Gd-substituted wurtzite Al₀.₈₃Sc₀.₁₇N (4.17% cation-site substitution), zero pressure, single Al₃₈Sc₈Gd₂N₄₈ SQS realization, lowest switching path found with all atoms free to move independently, 48 f.u. | PBEsol (remark: not checked against measurements) | polarization reversal barrier: 71.0 meV per formula unit
B-substituted wurtzite Al₀.₆₇Sc₀.₃₃N (16.7% cation-site substitution), zero stress, single Al₂₄Sc₁₆B₈N₄₈ SQS, homogeneous polarization switching via the nonpolar h-BN-like phase | LDA (remark: not checked against measurements) | polarization reversal barrier: 154.8 meV per formula unit | ΔE(reversed − initial), same dopant site occupancy: 35.4 meV per formula unit
substoichiometric polar Pca2_1 Hf₀.₅Zr₀.₅O₂ with uncompensated oxygen vacancies occupying 1.56% of the O sublattice, Hf₁₆Zr₁₆O₆₃ SQS (one configuration), (001) film strained biaxially by -2%, collective polarization reversal, o-t-o path | HSE06 on r2SCAN+rVV10 geometries (remark: not checked against measurements) | polarization reversal barrier: 57.6 meV per formula unit
Ga-substituted wurtzite Al₀.₇₅Sc₀.₂₅N (25% cation-site substitution), zero stress, single Al₂₄Sc₁₂Ga₁₂N₄₈ SQS, homogeneous polarization switching via the nonpolar h-BN-like phase | PBEsol (remark: not checked against measurements) | polarization reversal barrier: 152.8 meV per formula unit | ΔE(reversed − initial), same dopant site occupancy: 2.9 meV per formula unit
B-substituted wurtzite GaN (8.33% cation-site substitution), (0001) epitaxial film, biaxial strain of -3%, alloy modelled by one Ga₄₄B₄N₄₈ SQS, spatially uniform P reversal passing through hexagonal BN-like layers | LDA (remark: not checked against measurements) | polarization reversal barrier: 582.1 meV per formula unit | ΔE(reversed − initial), same dopant site occupancy: -0.1 meV per formula unit
wurtzite AlN with Ca on 25% of the cation sites and Hf on 25% of the cation sites, stress-free, one quasi-random Al24Ca12Hf12N48 cell, uniform polarization reversal through the layered hexagonal structure | r2SCAN (remark: not checked against measurements) | polarization reversal barrier: 114.6 meV per formula unit | ΔE(reversed − initial), same dopant site occupancy: -7.9 meV per formula unit | Ps along c (ΔP/2): 95.9 μC/cm2
ZrO₂:Ba (Pca2₁, 3.12% cation-site substitution, 1.56% of O sites vacant for charge balance), fully relaxed, one Zr₃₁BaO₆₃ SQS, uniform shift-across (SA) switching path through Pbcm, O passing through the cation planes | r2SCAN+rVV10 (remark: not checked against measurements) | polarization reversal barrier: 125.4 meV per formula unit | ΔE(reversed − initial), same dopant site occupancy: -0.1 meV per formula unit | Ps along c (ΔP/2): 63.4 μC/cm2
Sc-substituted wurtzite GaN (50% cation-site substitution), (0001) epitaxial film, biaxial strain of +1%, alloy modelled by one Ga₂₄Sc₂₄N₄₈ SQS, spatially uniform P reversal passing through hexagonal BN-like layers | HSE06 on r2SCAN+rVV10 geometries (remark: not checked against measurements) | polarization reversal barrier: 136.4 meV per formula unit
Pca2₁ HfO₂ with 6.25% Sr on cation sites and compensating vacancies on 3.12% of O sites, dopants filling adjacent cation planes perpendicular to the b axis in turn, Hf₃₀Sr₂O₆₂ cell at zero stress, most favorable ferroelectric switching path found without constraints in 32 formula units | r2SCAN (remark: not checked against measurements; may be too low) | polarization reversal barrier: 46.1 meV per formula unit
Ca-substituted wurtzite ZnO (33.3% cation-site substitution), zero stress, single Zn₃₂Ca₁₆O₄₈ SQS, homogeneous polarization switching via the nonpolar h-BN-like phase | r2SCAN (remark: not checked against measurements) | polarization reversal barrier: 60.3 meV per formula unit | ΔE(reversed − initial), same dopant site occupancy: -0.9 meV per formula unit | Ps along c (ΔP/2): 64.9 μC/cm2
Lu-substituted wurtzite Al₀.₆₇Sc₀.₃₃N (2.08% cation-site substitution), zero pressure, single Al₃₁Sc₁₆LuN₄₈ SQS realization, lowest switching path found with all atoms free to move independently, 48 f.u. | r2SCAN (remark: not checked against measurements) | polarization reversal barrier: 61.9 meV per formula unit
ZrO₂:Ba (Pca2₁, 3.12% cation-site substitution, 1.56% of O sites vacant for charge balance), film orientation (001), biaxial strain +1%, one Zr₃₁BaO₆₃ SQS, switching path: uniform, via Pbcm, oxygen through the cation planes | r2SCAN (remark: not checked against measurements) | polarization reversal barrier: 145.2 meV per formula unit | ΔE(reversed − initial), same dopant site occupancy: 0.0 meV per formula unit | Ps along c (ΔP/2): 66.9 μC/cm2
polar orthorhombic (Pca21) Hf0.5Zr0.5O2 with Ce on 6.25% of the cation sites, (001) film at +2% biaxial strain, one quasi-random Hf15Zr15Ce2O64 cell, uniform polarization reversal with the polar and spacer layers swapping roles | HSE06 on r2SCAN+rVV10 geometries (remark: not checked against measurements; the path passes a structure below both polar states; may be too low, as this method's own top may lie elsewhere) | polarization reversal barrier: 6.8 meV per formula unit
B-substituted wurtzite Al₀.₆₇Sc₀.₃₃N (8.33% cation-site substitution), zero stress, single Al₂₈Sc₁₆B₄N₄₈ SQS, homogeneous polarization switching via the nonpolar h-BN-like phase | r2SCAN (remark: not checked against measurements) | polarization reversal barrier: 130.8 meV per formula unit | ΔE(reversed − initial), same dopant site occupancy: 22.6 meV per formula unit
polar orthorhombic (Pca21) ZrO2 with Gd on 6.25% of the cation sites, Ti on 3.12% of the cation sites and compensating vacancies on 1.56% of the O sites, stress-free, one quasi-random Zr29Gd2TiO63 cell, uniform polarization reversal with oxygen crossing the cation planes, through Pbcm | r2SCAN+rVV10 (remark: not checked against measurements) | polarization reversal barrier: 121.2 meV per formula unit | ΔE(reversed − initial), same dopant site occupancy: 7.0 meV per formula unit | Ps along c (ΔP/2): 67.1 μC/cm2
HfO₂:Mg (Pca2₁, 3.12% cation-site substitution, 1.56% of O sites vacant for charge balance), Hf₃₁MgO₆₃ SQS (one configuration), (001) film strained biaxially by +1%, collective polarization reversal, o-t-o path | HSE06 on r2SCAN+rVV10 geometries (remark: not checked against measurements; the tetragonal structure is distorted) | polarization reversal barrier: 63.4 meV per formula unit
wurtzite Ga0.75Sc0.25N with B on 2.08% of the cation sites, stress-free, one quasi-random Ga35Sc12BN48 cell, lowest unconstrained path found for polarization reversal in 48 formula units | LDA (remark: not checked against measurements) | polarization reversal barrier: 84.9 meV per formula unit
polar orthorhombic (Pca21) ZrO2 with Sc on 6.25% of the cation sites and Nb on 6.25% of the cation sites, stress-free, one quasi-random Zr28Sc2Nb2O64 cell, uniform polarization reversal through the tetragonal structure | HSE06 on r2SCAN+rVV10 geometries (remark: not checked against measurements) | polarization reversal barrier: 37.9 meV per formula unit
HfO₂ (polar orthorhombic, Pca2_1) co-doped with Gd on 6.25% and Si on 3.12% of cation sites, with charge-compensating vacancies on 1.56% of the O sublattice, at zero stress, one Hf₂₉Gd₂SiO₆₃ SQS realization, spatially uniform switching, roles of polar and spacer layers exchanged | r2SCAN+rVV10 (remark: not checked against measurements; includes an atom's hop to another site; the band's highest image may be no saddle; another path to the same state is lower) | polarization reversal barrier: 101.5 meV per formula unit
HfO₂:Cd (Pca2₁, 3.12% cation-site substitution, 1.56% of O sites vacant for charge balance), at zero stress, one Hf₃₁CdO₆₃ SQS realization, spatially uniform switching, roles of polar and spacer layers exchanged | PBEsol (remark: not checked against measurements; another path to the same state is lower) | polarization reversal barrier: 98.7 meV per formula unit
In/Ta co-substituted Pca2₁ ZrO₂ (In on 3.12% of cation sites, Ta on 3.12% of cation sites), at zero stress, one Zr₃₀InTaO₆₄ SQS realization, spatially uniform switching, roles of polar and spacer layers exchanged | HSE06 on r2SCAN+rVV10 geometries (remark: not checked against measurements; the band's highest image may be no saddle; may be too low, as this method's own top may lie elsewhere; another path to the same state is lower) | polarization reversal barrier: 28.1 meV per formula unit
Ca/Si co-substituted wurtzite AlN with cation-site fractions of 25% Ca and 25% Si, zero pressure, single Al₂₄Ca₁₂Si₁₂N₄₈ SQS realization, lowest switching path found with all atoms free to move independently, 48 f.u. | PBEsol (remark: not checked against measurements; the path passes a structure below both polar states) | polarization reversal barrier: 26.6 meV per formula unit
Gd-substituted wurtzite AlN (8.33% cation-site substitution), (0001) epitaxial film, biaxial strain of +2%, alloy modelled by one Al₄₄Gd₄N₄₈ SQS, spatially uniform P reversal passing through hexagonal BN-like layers | HSE06 on r2SCAN+rVV10 geometries (remark: not checked against measurements) | polarization reversal barrier: 286.2 meV per formula unit
Y-substituted wurtzite Al₀.₇₅Sc₀.₂₅N (12.5% cation-site substitution), zero stress, single Al₃₀Sc₁₂Y₆N₄₈ SQS, homogeneous polarization switching via the nonpolar h-BN-like phase | PBEsol (remark: not checked against measurements) | polarization reversal barrier: 80.1 meV per formula unit | ΔE(reversed − initial), same dopant site occupancy: 8.0 meV per formula unit
polar orthorhombic (Pca21) HfO₂ with Sc on 3.12% of the cation sites and F on 1.56% of the anion sites, at zero stress, one Hf₃₁ScO₆₃F SQS realization, spatially uniform switching, roles of polar and spacer layers exchanged | r2SCAN (remark: not checked against measurements; another path to the same state is lower) | polarization reversal barrier: 71.4 meV per formula unit
wurtzite GaN with Be on 8.33% of the cation sites and O on 8.33% of the anion sites, stress-free, one quasi-random Ga44Be4N44O4 cell, lowest unconstrained path found for polarization reversal in 48 formula units | HSE06 on r2SCAN+rVV10 geometries (remark: not checked against measurements) | polarization reversal barrier: 106.1 meV per formula unit
Mg/Hf co-substituted wurtzite GaN with cation-site fractions of 16.7% Mg and 16.7% Hf, zero stress, single Ga₃₂Mg₈Hf₈N₄₈ SQS, homogeneous polarization switching via the nonpolar h-BN-like phase | r2SCAN (remark: not checked against measurements) | polarization reversal barrier: 240.9 meV per formula unit | ΔE(reversed − initial), same dopant site occupancy: -1.0 meV per formula unit | Ps along c (ΔP/2): 120.5 μC/cm2
Lu-substituted wurtzite GaN (8.33% cation-site substitution), (0001) epitaxial film, biaxial strain of +3%, alloy modelled by one Ga₄₄Lu₄N₄₈ SQS, spatially uniform P reversal passing through hexagonal BN-like layers | r2SCAN (remark: not checked against measurements) | polarization reversal barrier: 378.1 meV per formula unit | ΔE(reversed − initial), same dopant site occupancy: 0.1 meV per formula unit | Ps along c (ΔP/2): 116.7 μC/cm2
ZrO₂:Al (Pca2₁, 6.25% cation-site substitution, 1.56% of O sites vacant for charge balance), Zr₃₀Al₂O₆₃ SQS (one configuration), (001) film strained biaxially by -1%, collective polarization reversal, o-t-o path | r2SCAN+rVV10 (remark: not checked against measurements) | polarization reversal barrier: 46.2 meV per formula unit | ΔE(reversed − initial), same dopant site occupancy: 42.1 meV per formula unit | Ps along c (ΔP/2): 45.6 μC/cm2
HfO₂:B (Pca2₁, 6.25% cation-site substitution, 1.56% of O sites vacant for charge balance), zero pressure, single Hf₃₀B₂O₆₃ SQS realization, uniform (no nucleation or domain walls) switching through the tetragonal phase | r2SCAN (remark: not checked against measurements; the tetragonal structure is distorted) | polarization reversal barrier: 78.1 meV per formula unit | ΔE(reversed − initial), same dopant site occupancy: 16.6 meV per formula unit | Ps along c (ΔP/2): 46.6 μC/cm2
HfO₂, polar orthorhombic phase (Pca21), +1% biaxially strained (101) film, homogeneous polarization reversal, O ions traversing the metal planes, Pbcm path | r2SCAN+rVV10 (remark: not checked against measurements) | polarization reversal barrier: 186.3 meV per formula unit | Ps along c (ΔP/2): 69.2 μC/cm2 | out-of-plane spontaneous polarization: 49.3 μC/cm2
Mg-substituted wurtzite ZnO (16.7% cation-site substitution), (0001) film, equibiaxial strain -1%, one SQS realization (Zn₄₀Mg₈O₄₈), lowest unconstrained path found for polarization switching in 48 f.u. | r2SCAN (remark: not checked against measurements) | polarization reversal barrier: 61.7 meV per formula unit